First-principles data

According to GGA-PBEsol, orthorhombic Li2RbBrCl2 (Immm) (uniaxial strain ∥ [010]: +0.8%) has an energy relative to the unstrained cell of 0.117 meV/atom and a uniaxial stress, positive in tension of 0.196 GPa.
According to PET-MAD-S 1.6 (machine-learned potential), ε1-tricopper germanide (Pmmn) (uniaxial strain ∥ [100]: -2%) has an energy relative to the unstrained cell of 2.233 meV/atom and a uniaxial stress, positive in tension of -2.907 GPa.